DFT results

| compound | space group | case | method | true axial stress σ_t under 15% tensile strain [GPa] | true axial stress σ_t under 16.5% tensile strain [GPa] | true axial stress σ_t under 17% tensile strain [GPa] | true axial stress σ_t under 17.5% tensile strain [GPa] | true axial stress σ_t under 17.8% tensile strain [GPa] |
|---|---|---|---|---|---|---|---|---|
| Al1 N1 | P63mc | wurtzite, uniaxial tension along [2-1-10], all other stress components relaxed | r²SCAN | 35.7 | 36.7 | 36.9 | 37.0 | 36.1 |